* monoclinic Sn5S6 (C2/m, No. 12), (001) slab: r²SCAN+rVV10 E_surf 0.31 J/m²